Calculations on AlB2N3 (C2/m, monoclinic) (at 1.5 gigapascals) with HSE06@PBE yield a calculated energy band gap of 4.31 eV.